With scalar-relativistic r2SCAN, we obtain for an isolated pair of neutral Ne and Xe atoms (lowest electronic state found, classical scattering by the repulsive part of the potential, Ne striking Xe at rest, by laboratory energy) (remark: this method missed its lab check on noble gases' repulsion below 80 eV) a nuclear contribution to the stopping cross section at 115 eV of 96.3 eV Å², a nuclear contribution to the stopping cross section at 346 eV of 173 eV Å², a nuclear contribution to the stopping cross section at 1154 eV of 283 eV Å² and a nuclear contribution to the stopping cross section at 3461 eV of 395 eV Å².
With scalar-relativistic r2SCAN, we obtain for a single gas-phase pair of neutral V and Re atoms (vanadium projectile, rhenium target at rest, energies in the laboratory system, classical scattering by the repulsive branch of the lowest state identified) (remark: not checked against measurements) a nuclear contribution to the stopping cross section at 127 eV of 164 eV Å², a nuclear contribution to the stopping cross section at 382 eV of 331 eV Å², a nuclear contribution to the stopping cross section at 1274 eV of 648 eV Å² and a nuclear contribution to the stopping cross section at 3821 eV of 1060 eV Å².
With scalar-relativistic r2SCAN, we obtain for an isolated pair of neutral Ni and Ba atoms (lowest electronic state found, classical scattering by the repulsive part of the potential, Ni striking Ba at rest, by laboratory energy) (remark: not checked against measurements) a nuclear contribution to the stopping cross section at 143 eV of 249 eV Å², a nuclear contribution to the stopping cross section at 428 eV of 490 eV Å², a nuclear contribution to the stopping cross section at 1427 eV of 935 eV Å² and a nuclear contribution to the stopping cross section at 4282 eV of 1490 eV Å².
Calculations on a single gas-phase pair of neutral Rh and Cd atoms (cadmium projectile, rhodium target at rest, energies in the laboratory system, classical scattering by the repulsive branch of the lowest state identified) with scalar-relativistic r2SCAN (remark: not checked against measurements) yield a nuclear contribution to the stopping cross section at 209 eV of 537 eV Å², a nuclear contribution to the stopping cross section at 628 eV of 1030 eV Å², a nuclear contribution to the stopping cross section at 2092 eV of 1940 eV Å² and a nuclear contribution to the stopping cross section at 6277 eV of 3220 eV Å².